Computed values

## Zr2Sn (P4/nmm)
GGA-PBEsol results
average DOS within approximately ±0.2 eV of the Fermi level: 0.725 states/eV per atom
Hill shear modulus: 33.88 GPa
Hill Young's modulus EH: 92.22 GPa
elastic stiffness coefficient c11: 123.8 GPa
elastic stiffness coefficient c12: 111.9 GPa
elastic stiffness coefficient c13: 79.43 GPa

## In2SnS4 (Cmcm)
r²SCAN results
volume: 22 Å3/atom